formula	case	theory	remark	binding energy (positive if bound) relative to 3 free H atoms (charge +2 before and after) [eV]
a Ga vacancy with added 3 H near the interface of amorphous SiO2 on amorphous InGaZnO4	2.6 Å into the amorphous InGaZnO4 from interface 1	HISS	one site in one model; the defect moves or rebonds away from this site; includes a wider rearrangement of the stack; not checked against measurements	14.36